DFT results

Crystal & Symmetry & Method & Result \\
\hline
rhombohedral Ni3Ba8Si43 & No. 155 & r²SCAN & Bader volume averaged over Ba sites 25.4 Å^3; Bader volume averaged over Ni sites 16.7 Å^3; Bader volume averaged over Si sites 19.6 Å^3 \\
monoclinic SmAg(C2O4)(SO4)·2H2O & No. 14 & r2SCAN+rVV10 & Bader volume averaged over Ag sites 21.2 Å^3; Bader volume averaged over Sm sites 14.4 Å^3; Bader volume averaged over H sites 1.7 Å^3; Bader volume averaged over C sites 4.3 Å^3; Bader volume averaged over S sites 3.4 Å^3; Bader volume averaged over O sites 14.3 Å^3 \\
PrV2Al20 & Fd-3m & r²SCAN & Bader volume averaged over Pr sites 20.2 Å^3; Bader volume averaged over V sites 14.8 Å^3; Bader volume averaged over Al sites 16.4 Å^3 \\
monoclinic MoNb6Ta3 & No. 11 & r²SCAN & Bader volume averaged over Ta sites 18.8 Å^3; Bader volume averaged over Nb sites 17.0 Å^3; Bader volume averaged over Mo sites 19.1 Å^3 \\
tetragonal RhZrMg & No. 129 & r²SCAN & Bader volume averaged over Mg sites 7.2 Å^3; Bader volume averaged over Zr sites 16.3 Å^3; Bader volume averaged over Rh sites 30.9 Å^3 \\
orthorhombic Cu6La3Ba3O14 & No. 42 & r²SCAN & Bader volume averaged over Ba sites 22.1 Å^3; Bader volume averaged over La sites 17.6 Å^3; Bader volume averaged over Cu sites 10.7 Å^3; Bader volume averaged over O sites 12.2 Å^3 \\
La2V3Si4 & P21/c & r²SCAN & Bader volume averaged over La sites 20.5 Å^3; Bader volume averaged over V sites 12.8 Å^3; Bader volume averaged over Si sites 21.6 Å^3 \\
Pd2Si & P4/nmm & r²SCAN & Bader volume averaged over Pd sites 16.3 Å^3; Bader volume averaged over Si sites 11.1 Å^3 \\
rhombohedral Nb4Ba5LiO15 & No. 166 & r²SCAN & Bader volume averaged over Li sites 3.2 Å^3; Bader volume averaged over Ba sites 21.7 Å^3; Bader volume averaged over Nb sites 9.2 Å^3; Bader volume averaged over O sites 13.3 Å^3 \\
rhombohedral SnTl8O6 & No. 148 & r2SCAN+rVV10 & Bader volume averaged over Tl sites 27.0 Å^3; Bader volume averaged over Sn sites 10.3 Å^3; Bader volume averaged over O sites 13.4 Å^3 \\
monoclinic PtPb2Br8 & No. 12 & r2SCAN+rVV10 & Bader volume averaged over Pb sites 25.1 Å^3; Bader volume averaged over Pt sites 16.1 Å^3; Bader volume averaged over Br sites 35.1 Å^3 \\
monoclinic Ga3Mn2Cr4N3 & No. 15 & r²SCAN & Bader volume averaged over Cr sites 9.7 Å^3; Bader volume averaged over Mn sites 10.6 Å^3; Bader volume averaged over Ga sites 17.3 Å^3; Bader volume averaged over N sites 9.9 Å^3 \\
tetragonal ZnPd3Ti2 & No. 99 & r²SCAN & Bader volume averaged over Ti sites 9.9 Å^3; Bader volume averaged over Pd sites 18.8 Å^3; Bader volume averaged over Zn sites 14.2 Å^3 \\
tetragonal In2NiSc & No. 139 & r²SCAN & Bader volume averaged over Sc sites 11.8 Å^3; Bader volume averaged over Ni sites 16.7 Å^3; Bader volume averaged over In sites 23.6 Å^3 \\
trigonal PaHgCsCl6 & No. 163 & r2SCAN+rVV10 & Bader volume averaged over Cs sites 41.0 Å^3; Bader volume averaged over Hg sites 45.9 Å^3; Bader volume averaged over Pa sites 17.6 Å^3; Bader volume averaged over Cl sites 32.9 Å^3 \\
orthorhombic PtPdNb14 & No. 65 & r²SCAN & Bader volume averaged over Nb sites 17.1 Å^3; Bader volume averaged over Pd sites 19.7 Å^3; Bader volume averaged over Pt sites 22.6 Å^3 \\